DFT results

| Compound | Space group | Theory | Remark | Result |
|---|---|---|---|---|
| CdGa4Sb4Se | R3m | mBEEF | doubtful: the gap is so narrow that the bands may be inverted | direction-averaged hole mass mh (harmonic mean) 0.049 m_e |
| tetragonal TlHg2LiS4 | I-42m | r2SCANh | - | atomic volume 25 Å^3/atom |